Computed values

Calculations on β-MoO3 in P21/c with r²SCAN+U yield a theoretical density of 4.54 g/cm³ and an energy above the convex hull of competing phases of -37 meV/atom. As measured, MoO3 (molybdite, Pnma) has a density of 4.71 g/cm³ (299 K, X-ray density).
Calculations on triclinic Sr₆LaCuNi₄Te₄O₂₄ in P1̄ with r²SCAN+U yield a theoretical density of 6.14 g/cm³ and an energy above the convex hull of competing phases of 41 meV/atom.
With r2SCAN, we obtain for monoclinic SrTi₃O₇ in Cm a theoretical density of 4.26 g/cm³, an energy above the convex hull of competing phases of 36 meV/atom and a cohesive energy E_c of 6.60 eV atom⁻¹.
With r2SCAN, we obtain for hexagonal Sc₂AlN in P6₃/mmc a theoretical density of 3.37 g/cm³, a cohesive energy E_c of 5.35 eV atom⁻¹ and an electronic DOS g(E_F) of 0.541 per eV per atom.
With r2SCAN, we obtain for monoclinic BaLaBiZnO₆ in Pc a theoretical density of 7.62 g/cm³, an energy above the convex hull of competing phases of 33 meV/atom and a cohesive energy E_c of 4.93 eV atom⁻¹.
Calculations on rhombohedral La₃Y₂Hf₅N₁₀ in R3̄m with r2SCAN yield a theoretical density of 9.83 g/cm³, an energy above the convex hull of competing phases of -12 meV/atom, a cohesive energy E_c of 6.86 eV atom⁻¹ and an electronic DOS g(E_F) of 0.24 per eV per atom.
Calculations on orthorhombic K₂Ni₃S₄ in Fmmm with r2SCAN yield a theoretical density of 3.38 g/cm³, an energy above the convex hull of competing phases of -61 meV/atom and a cohesive energy E_c of 3.92 eV atom⁻¹.
Calculations on tetragonal AgCu₂SbSe₄ in I4̄2m with r2SCAN yield a theoretical density of 5.78 g/cm³, an energy above the convex hull of competing phases of 15 meV/atom and a cohesive energy E_c of 3.12 eV atom⁻¹.
Calculations on triclinic Rb(HNO₃)₂(NO₃) in P1 with r²SCAN+rVV10 yield a theoretical density of 2.38 g/cm³, an energy above the convex hull of competing phases of 9 meV/atom and a cohesive energy E_c of 3.74 eV atom⁻¹.
Calculations on rhombohedral Y₂Te₃ in R3̄m with r²SCAN+rVV10 yield a theoretical density of 5.39 g/cm³, an energy above the convex hull of competing phases of 74 meV/atom and a cohesive energy E_c of 4.85 eV atom⁻¹.
Calculations on orthorhombic Gd₃GeO₅N in Cmc2₁ with r2SCAN yield a theoretical density of 7.58 g/cm³, an energy above the convex hull of competing phases of 48 meV/atom and a cohesive energy E_c of 6.42 eV atom⁻¹.
With PBEsol, we obtain for CdZn7As8O28 in P1 a theoretical density of 5.11 g/cm³.